Computed values

With r2SCAN+rVV10, we obtain for K2UNp2S6 (space group No. 12) an on-site magnetic moment m_U of 1.93 μ_B.

Calculations on CsCeSn2Br8 (space group No. 2) with r2SCAN+U yield an on-site magnetic moment m_Ce of 1.01 μ_B.

Calculations on Ba8In2Sn (space group No. 71) with r2SCAN yield an on-site magnetic moment m_In of -0.09 μ_B.

With r2SCAN+U, we obtain for NaCeP4O12 (space group No. 14) an on-site magnetic moment m_Ce of 0.95 μ_B.

Calculations on CaRuIrGa2 (space group P4/nmm) with r2SCAN yield an on-site magnetic moment m_Ru of 1.03 μ_B.

With r2SCAN+rVV10, we obtain for MnZrTe4 (space group No. 10) an on-site magnetic moment m_Mn of 3.75 μ_B and an on-site magnetic moment m_Zr of 0.05 μ_B.

Calculations on Cs2KPuBr6 (space group No. 225) with r2SCAN+U yield an on-site magnetic moment m_Pu of 4.79 μ_B.

With r2SCAN, we obtain for VFeCoIr (space group No. 47) an on-site magnetic moment m_V of -1.42 μ_B, an on-site magnetic moment m_Fe of 2.75 μ_B, an on-site magnetic moment m_Co of 1.53 μ_B and an on-site magnetic moment m_Ir of 0.27 μ_B.